First-principles data

| Crystal | Space group | Case | Functional | Remark | Electron affinity [eV] |
|---|---|---|---|---|---|
| Ga2Te5(101) | I4/m, no. 87 | 20.6 Å film | rMGGAC | - | 3.95 |
| CdPb3SeTe3(010) | Amm2, no. 38 | 22.0 Å film | r²SCAN+rVV10 | doubtful: the cell's symmetry or starting geometry may have kept it from a lower structure | 4.42 |